Computed values

crystal & space group & system & theory & computed bandgap energy [eV] & lab value \\
\hline
CaBe₂CS (112̄0) & P3m1 & 5.1 Å film & DFT-PBE & 1.26 & - \\
α-Sn & Fd-3m & (111) surface, 7.5 Å film, hydrogen-capped & DFT-PBE & 0.44 & bulk Sn (α, Fd-3m): band gap 0.0 eV (0 K) \\